First-principles data

## Mg2AgAlTe4 (space group I-42m, no. 121), -1.5% (100) biaxial strain, out-of-plane dimension fixed
HSE06 results
nearest-neighbor distance averaged over all atoms: 2.669 Å
shortest Te nearest-neighbour distance: 2.607 Å
maximum first-shell bond length around tellurium: 2.800 Å

## Hf3CrAl2C2 (space group P3m1), on the lattice of Ti3CrAl2C2
r2SCAN results
nearest-neighbor distance averaged over all atoms: 2.246 Å
mean Hf-site bond distance (CN = 3): 2.166 Å

## rutile vanadium(IV) oxide (space group P42/mnm, no. 136), shear strain of +1.12% between the [110] and [001] directions
r2SCAN results
nearest-neighbor distance averaged over all atoms: 1.906 Å
shortest V nearest-neighbour distance: 1.903 Å
maximum first-shell bond length around vanadium: 1.928 Å

## NbMoS4, 2D slab, in-plane strain: +1%, biaxial
r2SCAN results
nearest-neighbor distance averaged over all atoms: 2.432 Å
distance between the outermost atomic planes: 3.085 Å
shortest S nearest-neighbour distance: 2.424 Å
maximum first-shell bond length around sulfur: 2.485 Å

## FeCo9Pd2 (space group P3m1, no. 156), keeping the FeCo9Ni2 lattice
PBEsol results
nearest-neighbor distance averaged over all atoms: 2.390 Å
mean Pd-site bond distance (CN = 12): 2.520 Å

## indium trifluoride (space group R-3c, no. 167), -3% (0001) biaxial strain, out-of-plane dimension fixed
r2SCAN results
nearest-neighbor distance averaged over all atoms: 2.077 Å
shortest F nearest-neighbour distance: 2.077 Å
maximum first-shell bond length around fluorine: 2.077 Å

## alpha-caesium perrhenate, at a pressure of 2 GPa
PBEsol results
remark: doubtful
nearest-neighbor distance averaged over all atoms: 1.933 Å

## TaCo2 (space group Fd-3m), on the lattice of PuCo2
PBEsol results
nearest-neighbor distance averaged over all atoms: 2.587 Å
mean Ta-site bond distance (CN = 16): 2.901 Å

## Ni3Cu2Zn3 (space group Immm, no. 71), +3% (001) biaxial strain, out-of-plane dimension fixed
r2SCAN results
nearest-neighbor distance averaged over all atoms: 2.494 Å
shortest Ni nearest-neighbour distance: 2.470 Å
maximum first-shell bond length around nickel: 2.988 Å

## Cu3BiSe4 (space group P-43m, no. 215), keeping the Cu3BiS4 lattice
r2SCAN results
nearest-neighbor distance averaged over all atoms: 2.328 Å
mean Se-site bond distance (CN = 3): 2.287 Å

## TiNbMoAl2 (space group P-1, no. 2), +2% strain along the [001] axis, no transverse cell relaxation
r2SCAN results
nearest-neighbor distance averaged over all atoms: 2.678 Å
shortest Al nearest-neighbour distance: 2.649 Å
maximum first-shell bond length around aluminum: 3.207 Å

## Pd2In3 (space group P-3m1), -3% biaxial strain in the (10-10) plane, other dimensions held
r2SCAN results
nearest-neighbor distance averaged over all atoms: 2.678 Å
shortest Pd nearest-neighbour distance: 2.671 Å
maximum first-shell bond length around palladium: 3.111 Å